formula; system; functional; remark; contribution of the assigned motion to the band [%]
amorphous SiO2 surface carrying 4.1 × 10¹⁴ OH/cm²; "band of the twist of CH2 bonded to C and Si (mixed with the rock of CH3 bonded to C; the lower in wavenumber of 2 such; one mode per cell) at the reacting site after the step O-H* + O-Si(nPr)Cl2* → (O)2Si(nPr)Cl* + HCl (earlier: Si(nPr)Cl3 binds at O-H and loses Cl as HCl), simulation cell of 1.5 nm²"; r2SCAN+rVV10; "one small patch, and a learned potential made the glass; the product may have lower forms"; 46